Simulation summary

compound  theory  remark  Cahill minimum lattice thermal conductivity at 300 K [W/m·K]  Cahill-Pohl minimum thermal conductivity at high temperature [W/m·K]  longitudinal wave velocity [km/s]  transverse elastic wave velocity [km/s]
a-Si₀.₇Al₀.₁₆Zr₀.₁₄ON₀.₆₁₃  r²SCAN+rVV10  a learned potential made the glass  1.3  1.6  7.09  4.02
a-(HfO₂)₀.₆₆₇(Lu₂O₃)₀.₁₈₇(La₂O₃)₀.₁₄₇  r²SCAN+rVV10  a learned potential made the glass  0.81  0.89  4.54  2.33
a-(In₂O₃)₀.₈₅₂(SiO₂)₀.₁₄₈  r²SCAN+rVV10  a learned potential made the glass  0.89  0.99  4.97  2.49
amorphous Nb73Bi27 oxide  r²SCAN+rVV10  a learned potential made the glass  0.70  0.74  3.86  2.14
a-(Bi₂O₃)₀.₃₃₃(PbO)₀.₄₈(ZrO₂)₀.₁₈₇  r²SCAN+rVV10  a learned potential made the glass; the cells have voids  0.39  0.39  2.43  1.34
a-Si₃₈C₆₂ (at.%, ρ = 2.567 g/cm³)  r²SCAN+rVV10  a learned potential made the glass  1.6  2.4  10.1  6.14
amorphous As43S40Se17  r²SCAN+rVV10  a learned potential made the glass; its conductivities tend to be high  0.30  0.31  2.43  1.26
a-In₁₄Ge₄₀Se₄₆  r²SCAN+rVV10  a learned potential made the glass; its conductivities tend to be high  0.40  0.41  3.11  1.72
a-SiO₀.₈₁₉N₀.₇₈₇  r²SCAN+rVV10  a learned potential made the glass  1.4  1.9  8.34  4.80
a-(Al₂O₃)₀.₅₁₅(TiO₂)₀.₃₀₃(SiO₂)₀.₁₈₂  r²SCAN+rVV10  a learned potential made the glass  1.4  1.8  7.51  4.07
a-Ge₄₅As₆Se₄₉  r²SCAN+rVV10  a learned potential made the glass; its conductivities tend to be high  0.35  0.36  2.75  1.53
a-Ge₄₇As₈Se₄₅  r²SCAN+rVV10  a learned potential made the glass; its conductivities tend to be high  0.38  0.39  2.89  1.63